DFT results

a single W adatom on W(110) with Ge in a quarter of its top layer by r2SCAN+rVV10 (remark: not checked against measurements; the added element's arrangement is assumed) -> Ea for hopping along the fast-diffusion direction 1.085 eV, activation energy for adatom exchange with a surface atom 0.220 eV
single W adatom on a 1-ML pseudomorphic Ag overlayer on Pt(111) by r2SCAN+rVV10 (remark: not checked against measurements; the program warned about an electronic state; the slab's magnetism may be an artefact; the added element's arrangement is assumed) -> Ea for hopping along the fast-diffusion direction 0.077 eV